Rh(CH₂CHCH)_ads → Rh_ads + CH₂CHCH_ads on rhodium (100) was studied in harmonic transition-state theory on rev-vdW-DF2 (remark: this method missed its lab check on barriers), where its decadic logarithm of the forward rate coefficient in s⁻¹ at 200 °C equals 10.4, its decadic logarithm of the forward rate coefficient in s⁻¹ at 300 °C equals 10.8, its decadic logarithm of the forward rate coefficient in s⁻¹ at 400 °C equals 11.2 and its log10 of the site-normalized backward rate constant in s⁻¹ at unit coverages, 300 °C equals 9.7.
(CH₃)₃CN ligand loss, Mo((CH₃)₃CN)2(N(CH₃)₂)2(ads) → Mo((CH₃)₃CN)(N(CH₃)₂)2(ads) + (CH₃)₃CN(ads), on Mo(321) with 7.8 H atoms/nm² preadsorbed (1.67 nm² cell) was studied in harmonic transition-state theory on rev-vdW-DF2 (remark: this method missed its lab check on clean surfaces' barriers; may be too fast, as any rise to the separated fragments isn't counted), where its decadic logarithm of the forward rate coefficient in s⁻¹ at 200 °C equals 11.1, its decadic logarithm of the forward rate coefficient in s⁻¹ at 300 °C equals 11.5, its decadic logarithm of the forward rate coefficient in s⁻¹ at 400 °C equals 11.7 and its log10 of the reactive sticking coefficient at 300 °C, neglecting site blocking by the layer equals 0.0.